DFT results

We ran r²SCAN + Landauer transport on substitutional P on Al sites at the Σ3 (112)[1-10] STGB in CsCl-structured RuAl (solute coverage 4.59 atoms/nm²) (remark: this method missed its lab check on pure metals' clean boundaries; the solute hardly binds there; the solute's site lies off the boundary plane; may not be converged) and found that its ΔγGB (specific resistance change from the clean GB) is 0.196 fΩ m², its area-normalized resistance is 0.852 fΩ m², its average electron reflection coefficient is 53.8 % and its Landauer conductance per unit area is 0.6316 ×10¹⁵ S/m².
When the H-decorated (11-21)[1-100] symmetric tilt grain boundary in hcp Ru (interstitial, 4.77 solute atoms/nm²) is calculated with LAK + Landauer transport (remark: the same calculation in r2SCAN missed its lab check on pure metals' clean boundaries; the solute hardly binds there; the solute's site lies off the boundary plane), the ΔγGB (specific resistance change from the clean GB) is 0.049 fΩ m², the area-normalized resistance is 0.447 fΩ m², the average electron reflection coefficient is 41.3 % and the Landauer conductance per unit area is 0.9235 ×10¹⁵ S/m².
When the O impurity in the Σ19 (116)[1-10] symmetric tilt boundary of bcc molybdenum (interstitial, 1.63 solute atoms/nm²) is calculated with PBEsol + Landauer transport (remark: the same calculation in r2SCAN missed its lab check on pure metals' clean boundaries; may not be converged), the ΔγGB (specific resistance change from the clean GB) is 0.091 fΩ m², the area-normalized resistance is 0.911 fΩ m², the average electron reflection coefficient is 53.7 % and the Landauer conductance per unit area is 0.5888 ×10¹⁵ S/m².
When S at the Σ7 (321)[-111] symmetric tilt grain boundary in fcc Cu (substituting for Cu, 4.18 solute atoms per nm²) is calculated with PBEsol + Landauer transport (remark: the same calculation in r2SCAN missed its lab check on pure metals' clean boundaries; may not be converged), the ΔγGB (specific resistance change from the clean GB) is 0.477 fΩ m², the area-normalized resistance is 0.632 fΩ m², the average electron reflection coefficient is 42.0 % and the Landauer conductance per unit area is 0.6639 ×10¹⁵ S/m².
We ran LAK + Landauer transport on Cl solute at the fcc Ir Σ3 (111)[1-10] STGB (coherent twin) (solute in place of Ir, solute density per area 1.3 nm⁻²) (remark: the same calculation in r2SCAN missed its lab check on pure metals' clean boundaries; may not be converged) and found that its ΔγGB (specific resistance change from the clean GB) is 0.105 fΩ m², its area-normalized resistance is 0.204 fΩ m², its average electron reflection coefficient is 27.5 % and its Landauer conductance per unit area is 1.347 ×10¹⁵ S/m².
We ran PBEsol + Landauer transport on substitutional Al on the Ni site at the 52.2° Σ75 (3 -4 0)/(2 -11 10) asymmetric grain boundary in CsCl-type NiAl (lowest-energy candidate structure, antisites per unit area: 3.25 nm⁻²) (remark: the same calculation in r2SCAN missed its lab check on pure metals' clean boundaries; includes any change in the boundary's own structure; may not be converged) and found that its ΔγGB (specific resistance change from the clean GB) is 0.052 fΩ m².
We ran PBEsol + Landauer transport on Co at the [1-10]-tilt Σ11 (113) symmetric grain boundary in fcc Rh (solute in place of Rh, solute density per area 2.78 nm⁻²) (remark: the same calculation in r2SCAN missed its lab check on pure metals' clean boundaries; what a magnetic solute adds depends strongly on the functional; may not be converged) and found that its ΔγGB (specific resistance change from the clean GB) is 0.050 fΩ m², its area-normalized resistance is 0.252 fΩ m², its average electron reflection coefficient is 37.1 % and its Landauer conductance per unit area is 1.475 ×10¹⁵ S/m².